Calculated properties

According to MACE-MPA-0 (machine-learned potential), Ba3Ga2O6 (I4/mmm) has an E_f of -2.42 eV atom⁻¹. At the HISS level, BaCdO2 (P3121) shows a calculated band gap E_g of 3.66 eV. According to HSE06 hybrid DFT, LaCdSi (P63/mmc) has an elastic stiffness coefficient c33 of 86.99 GPa, an elastic stiffness coefficient c44 of 51.52 GPa, a ν_H of 0.226, an isotropic aggregate V_P of 4.657 km/s, a S-wave velocity of the polycrystalline material of 2.772 km/s and a Debye temperature from elastic constants of 312.5 K. At the DFT (PBEsol) level, BaAgAuF6 (C2) (+4.5% shear strain between [001] and [010]) shows a strain energy of 0.382 meV/atom and a shearing stress (τ) of 0.163 GPa. According to MACE-MPA-0 (machine-learned potential), Ti2MoSn (Ama2) has a lowest optical phonon frequency at Γ (imaginary shown as negative) of 86.69 cm⁻¹. At the r2SCAN meta-GGA level, ordered MnAs3.5P0.5 (P1) shows an E_f of -0.08 eV atom⁻¹. At the Stillinger-Weber (force field) level, ordered Zn0.4Hg0.6Te (I-4m2) shows a mean atomic volume of 31.5 Å^3/atom. At the HSE06 hybrid DFT level, Hf2MnVPt4 (Cmmm) shows a mean atomic volume of 16.4 Å^3/atom.